Computed values

r2SCAN meta-GGA run on HgMg₂SSe₂ (P3m1) finished: directionally averaged hole effective mass (harmonic mean) = 0.323 m_0
HSE06 hybrid DFT run on CoIrSb₂Te₂ (P2₁) finished: E_f = -0.39 eV atom⁻¹
GGA-PBEsol run on NaO₂Tb (I4₁/amd), +1% biaxial strain in the (001) plane finished: strain perpendicular to the (001) plane = -1.160 %
HSE03+SOC run on Pt3Ir3GeSi2 (P-62m) finished: theoretical band gap Eg = 0.00 eV
vdW-DF2 run on Co₃CuTi₄ (Pmmm), +3% shear strain between [100] and [010] finished: magnetic moment per atom = 0.23 μ_B/atom
r2SCAN meta-GGA run on Fe₂InTi (Fm3̄m) (remark: doubtful) finished: volume = 15.2 Å^3/atom
r2SCAN meta-GGA run on B₂GaInN₄ (I4̄2m) finished: lowest ω_opt(Γ) (< 0 if imaginary) = 209.9 cm^-1, average κL at 300 K = 28.57 W/(m·K), lattice thermal conductivity perpendicular to the c axis at 300 K = 28.41 W/(m·K), lattice thermal conductivity parallel to c (300 K) = 28.87 W/(m·K), average κL at 300 K (isotopically pure) = 28.91 W/(m·K)
r2SCAN meta-GGA run on H₂LiO₃PS (Cm) finished: E_f = -1.58 eV atom⁻¹
r2SCAN meta-GGA run on BaZn (R-3m) finished: N(E) within ~0.4 eV of EF = 0.981 states/eV per atom, isotropically averaged Drude plasma energy = 2.645 eV, free-carrier plasma energy in the ab plane = 2.937 eV, bare c-axis plasma frequency ωp,c = 1.933 eV, orientationally averaged ρλ figure of merit = 31.74 10⁻¹⁶ Ω m², product of resistivity and electron mean free path in the ab plane = 25.89 10⁻¹⁶ Ω m²
AM05 run on CdCuPd₂ (Fm3̄m) finished: E_f = -0.24 eV atom⁻¹
GGA-PBEsol run on HfZr2TaN4 (P2/m) finished: volume = 11.3 Å^3/atom
PET-MAD-S 1.6 (machine-learned potential) run on AsIn₃PSb (P3m1) (remark: without LO-TO splitting) finished: highest optical phonon frequency at Γ = 313 cm^-1